Simulation summary

Hf4TaC5 [R-3m]
functional: GGA-PBEsol
net magnetic moment μ: 0.00 μB per atom

Sc10Ru2Sn5 [Cm]
functional: r²SCAN
net magnetic moment μ: 0.00 μB per atom

Pt7Si2Bi [I4/mmm]
functional: r²SCAN
net magnetic moment μ: 0.00 μB per atom

W4Al [R-3m]
functional: r²SCAN
net magnetic moment μ: 0.00 μB per atom